Simulation summary

MnCoPtGa [F-43m] / DFT (PBEsol) / lowest optical-branch frequency at the BZ center (negative for an imaginary mode): 173.7 cm^-1
Nb4W3Mo4, (110) film, about 9 Å thick (on the ordered crystal's own axes) / DFT-LDA / workfunction: 4.08 eV
Ti<sub>6</sub>Ga<sub>2</sub>C [Fm-3m] / r2SCAN meta-GGA / net magnetization: 0.28 μ_B/atom
ZrGe3, (001) film, about 10 Å thick, with Y for the outermost Zr / HSE06 hybrid DFT (remark: doubtful: this k-mesh is coarse for a metal) / workfunction: 4.00 eV